HSE predicts that a neutral argon interstitial (Ar$_{\mathrm{i}}$) in Ti$_8$CN$_4$ [R$\bar{3}$m, #166] (26-atom cell) has a N(E) within ~0.4 eV of E$_F$ of 0.404 states/eV per atom.
HSE gives a substitutional phosphorus impurity at the oxygen site (P$_{\mathrm{O}}$) (next to 4 Sn) in a sheet of Sn$_3$CuO$_4$ (1 in 16) a N(E) within ~0.4 eV of E$_F$ of 0.231 states/eV per atom.
GGA-PBEsol gives a substitutional iron impurity at the copper site (Fe$_{\mathrm{Cu}}$) in CoPtPdCu [P4mm, #99] (1 in 8) a N(E) within ~0.4 eV of E$_F$ of 0.884 states/eV per atom, a spin polarisation of the electronic states near the Fermi level of -52.37 %, a net spin magnetisation per cell of 23.7 μ_B and a largest on-site spin moment of 3.144 μ_B.
GGA-PBEsol gives La$_2$RhGe [Amm2, #38] a N(E) within ~0.4 eV of E$_F$ of 0.825 states/eV per atom.
r²SCAN+SOC predicts that a neutral Sn vacancy in Ca5Au2Sn [Fmmm] (32-atom cell) has a N(E) within ~0.4 eV of E$_F$ of 0.634 states/eV per atom.
r²SCAN+SOC gives a substitutional germanium impurity at the silicon site (Ge$_{\mathrm{Si}}$) in YPt$_2$Si [Pnma, #62] (1 in 8) a N(E) within ~0.4 eV of E$_F$ of 0.344 states/eV per atom.
MGGAC predicts that a neutral titanium-site vacancy (v$_{\mathrm{Ti}}$) in TiV$_3$ [Fm$\bar{3}$m, #225] (32-atom cell) has a N(E) within ~0.4 eV of E$_F$ of 1.563 states/eV per atom.
GGA-PBEsol predicts that a substitutional platinum impurity at the aluminum site (Pt$_{\mathrm{Al}}$) (site 1 of 2) in D022 VAl$_3$ (1 in 27) has a N(E) within ~0.4 eV of E$_F$ of 0.460 states/eV per atom.
r²SCAN+SOC predicts that a substitutional selenium impurity at the bromine site (Se$_{\mathrm{Br}}$) (site 2 of 2) in Rb$_2$TaF$_2$Br$_4$ [C2/m, #12] (1 in 16) has a N(E) within ~0.4 eV of E$_F$ of 0.259 states/eV per atom.
r²SCAN predicts that a neutral carbon interstitial (C$_{\mathrm{i}}$) in V$_3$P [I$\bar{4}$, #82] (32-atom cell) has a N(E) within ~0.4 eV of E$_F$ of 0.755 states/eV per atom.
HSE gives neutral scandium on the zirconium site (Sc$_{\mathrm{Zr}}$) in ScZrSnC [P$\bar{6}$m2, #187] (32-atom cell) a N(E) within ~0.4 eV of E$_F$ of 0.300 states/eV per atom.
rev-vdW-DF2 predicts that a substitutional indium impurity at the hafnium site (In$_{\mathrm{Hf}}$) (10-fold site) in Hf$_3$Te$_2$ [I4/mmm, #139] (1 in 15) has a N(E) within ~0.4 eV of E$_F$ of 0.564 states/eV per atom.
r²SCAN gives a substitutional arsenic impurity at the nitrogen site (As$_{\mathrm{N}}$) in SrNiSiN [P4/nmm, #129] (1 in 8) a N(E) within ~0.4 eV of E$_F$ of 0.359 states/eV per atom.
DFT-LDA gives V$_2$Sn$_2$S$_3$Se$_5$ [Cm, #8] a N(E) within ~0.4 eV of E$_F$ of 0.567 states/eV per atom and a largest on-site spin moment of 0.002 μ_B.
r²SCAN gives a neutral B interstitial in Pd5HgAs [P4/mmm] (28-atom cell) a N(E) within ~0.4 eV of E$_F$ of 0.264 states/eV per atom.
SOGGA gives SrLaY2Co [P4/mmm] a N(E) within ~0.4 eV of E$_F$ of 1.225 states/eV per atom.